Simulation summary

* orthorhombic Pd3Ru3Ta2 (Pmmm), Zn substituting for Pd (next to 2 Pd, 6 Ru and 4 Ta), 1 in 12: HSE06 hybrid DFT substitution energy E_sub 0.28 eV
* monoclinic Mg3Pd4Sb (C2/m): r2SCAN meta-GGA lattice parameter along the a axis 7.827 Å, b-axis lattice constant 4.521 Å, unit-cell parameter c 7.839 Å, calculated density 7.878 g/cm3, mean distance to the closest neighbouring atom 2.731 Å, mean bond length at the Sb site for 8-fold coordination 2.776 Å